a-Si:H with 10 at.% H (H₁₂Si₁₀₈ model), one HCl molecule, bottleneck of a single cell, Si16 ring, center 1.29 Å from nearest unperturbed host atom, min. contact H–H 1.34 Å by r2SCAN+rVV10 (remark: a learned potential made the glass; for the intact gas, which may also react with the glass) => jump length across the barrier 5.7 Å, largest net host-atom displacement for the hop across the barrier 0.4 Å, saddle-point energy of that single hop relative to its higher-energy endpoint (lower-precision settings) 1.59 eV, ETS − E(deeper site) for that single hop at coarser settings 1.84 eV
amorphous Al2O3 with 7.2 OH per nm², reaction [C5H7O2]* + Mo(MeCp)(CO)2(NO) → [C5H7O2]Mo(MeCp)(CO)(NO)* + CO (Mo(MeCp)(CO)2(NO) = dicarbonyl(methylcyclopentadienyl)(nitrosyl)molybdenum) at a full inhibitor layer of acetylacetone (enol) (bound by Hacac + OH* → C5H7O2* + H2O; 3.6 per nm²), 1.11 nm² cell by r2SCAN+rVV10 (remark: an unconfirmed saddle; one patch of a glass that a learned potential made; the slab has a lower form) => Bader atomic charge of the O atom taking part in the reaction, at the transition state -1.22 e, Bader atomic charge of the Mo atom taking part in the reaction, at the transition state 1.59 e, Bader atomic charge of the C atom taking part in the reaction, at the transition state 0.99 e
hydroxyl-covered monoclinic HfO₂(1̄11) with OH densities of 2.3 nm⁻² (terminal) and 2.3 nm⁻² (bridging), N atom (bonded to 2 C and Hf; one of 2 alike) of intact adsorbed Hf(NMe2)4, adsorption density 0.76 nm⁻² by HSE06 ΔSCF on r2SCAN+rVV10 geometries (remark: not checked against measurements; at best metastable, as a reacted form is lower) => N 1s XPS chemical shift vs. N bonded to 2 C and one Hf in gaseous tetrakis(dimethylamido)hafnium -0.36 eV
nickel monoaluminide [Pm3̄m], nitrogen-oxygen complex with each atom occupying its own nickel vacancy in an off-centre position, CsCl prototype, 108 atoms in the defect-free supercell by r²SCAN (remark: not checked against measurements; may include binding to the vacancies beside the guests; the two sharing one site, which wasn't tried, may be lower; the interaction reaches far, so further shells and periodic images may matter) => maximum binding energy among the configurations examined (attraction positive) 1.397 eV
a-Ga-Zn-O (cation ratio Ga:Zn = 5:1), Ga atom (bonded to 4 O; 3.87 Å from the defect) (the higher in coupling of 2 such) at an O vacancy holding one H (charge -1; as H on metal; the missing O was bonded to 3 Ga; nearest metals Ga at 1.6 Å, Ga at 1.8 Å, Ga at 2.1 Å, Ga at 3.4 Å and Ga at 3.4 Å) by LAK on r2SCAN geometries (remark: such values missed their lab check; a learned potential made the glass; metals trap two of the electrons, and in HSE06 such forms are almost never as stable as charge +1) => C_Q(⁷¹Ga) 13.2 MHz
m-ZrO₂(1̄11) hydroxylated with 4.5 bridging OH nm⁻², HfI4 adsorbed, 1.33 nm² supercell by transition-state theory on ωB97M-V//r2SCAN+rVV10 (remark: not checked against measurements; includes a rearrangement of the surface) => Arrhenius activation energy of molecular desorption at 250 °C 3.56 eV, log10[k_des,mol (s⁻¹)] at 150 °C -24.6, log10[k_des,mol (s⁻¹)] at 250 °C -16.5, log10[k_des,mol (s⁻¹)] at 350 °C -11.0, log10[k_des,mol (s⁻¹)] at 450 °C -7.0
Cl-substituted, OH-terminated amorphous SiO₂ (rearranged, 2.8 OH nm⁻² replaced), 1.45 nm² surface cell by r2SCAN+rVV10 (remark: a rebuilt layer, which a real surface needn't reach; from a provisional projection; one patch of a glass that a learned potential made) => mean pre-modification ICOHP of the unbroken back bonds to O for a lifted surface Si atom that binds 1 added Cl -9.03 eV, ICOHP on the modified surface averaged over the intact backbonds to O neighbors of a raised surface Si bearing 1 added Cl -8.76 eV
InGaZnO4 (R3m) with Al on 25% of the In sites (3.1×10²¹ cm⁻³), crystal with Ga and Zn in separate layers, periodic array of neutral dopants, at the undoped r2SCAN lattice, no spin-orbit coupling by TASK on r2SCAN geometries (remark: the same calculation in HSE06 missed its lab check) => calculated doped-minus-undoped band gap difference using the host-like band edges 0.054 eV